First-principles data

When a neutral Na-on-K antisite in KNa2PO3S (Cm) (32-atom cell, from the pure elements) is calculated with r2SCAN+rVV10, the defect formation energy is 0.54 eV.
When Bi substituting for Mo in A15 Mo3Ge (Pm-3n) (1 in 24) is calculated with r²SCAN, the density of states within about 0.4 eV of the Fermi level is 0.519 states/eV per atom.
We ran HSE on a Pb atom occupying a Sn lattice site (PbSn) in TiPt6Sn (P4/mmm) (substitution level 1/4) and found that its density of states within about 0.4 eV of the Fermi level is 0.267 states/eV per atom.
When the (001) surface of ZnSb2 (P21/c) (8.6 Å film) is calculated with HSEsol+SOC (remark: doubtful: it includes the strain energy of another functional's geometry), the surface energy is 0.46 J/m2.
We ran GGA-PBEsol on SrCaYAgSe4 (P2/m) and found that its mean electron mass is 0.41 m_e.
We ran r2SCAN+D3(BJ) on a neutral H interstitial defect (H_{i}) in TaWMo2N4 (P-3m1) (supercell of 32 atoms) and found that its density of states within about 0.4 eV of the Fermi level is 0.333 states/eV per atom.
When a nanosheet of RhPCl2 (P3m1) (layer count 1) is calculated with HSE06+D3, the cleavage energy is 0.21 J/m2.
When a neutral Sc-site vacancy (VSc) (next to 3 As and 3 Sb) in Sc6Sb2As3Te (C2/m) (supercell of 36 atoms) is calculated with GGA-PBEsol, the density of states within about 0.4 eV of the Fermi level is 0.300 states/eV per atom.